[PBEsol] AgPt5Mg6, film, in (001) orientation,, ~14 Å thick ({101} of the parent tetragonal lattice), outermost Mg replaced by In: work function φ = 4.49 eV
[AM05] Ca3Pt2Au (Cmmm), (100) surface, 7.4 Å film: work function φ = 2.70 eV
[HSE06] RhLa2As2 (#194), (10-10)-oriented surface, thickness t = 11.0 Å: work function φ = 3.16 eV
[r2SCAN] Ti3Ru2Pt (P4/mmm), (101) surface, 11.7 Å film: work function φ = 3.66 eV
[HSE06] AlCo2Zr2 (#71), (100)-oriented surface, thickness t = 8.0 Å: work function φ = 4.35 eV
[r2SCAN] SnWNbS6, Se at the S position (next to 2 Nb and 1 W) in a sheet, 1 out of 30: work function φ = 5.90 eV
[HSE06] Pd6Ge2Sb (#189), (10-10)-oriented surface, thickness t = 12.3 Å: work function φ = 4.54 eV
[PBEsol] TaNb2VO8 (#44), (010)-oriented surface, thickness t = 10.2 Å (remark: not the ground state): work function φ = 4.08 eV
[HISS] HfCoSi (Pnma), (001) surface, 7.0 Å film: work function φ = 3.75 eV
[r2SCAN] Ag5Pd (#65), (010)-oriented surface, thickness t = 12.0 Å: work function φ = 4.30 eV
[HSE06] AlCu2Ca (#194), (10-10)-oriented surface, thickness t = 10.9 Å: work function φ = 3.19 eV
[HSE06] CrMo4V4 (#139), (110)-oriented surface, thickness t = 12.8 Å: work function φ = 4.69 eV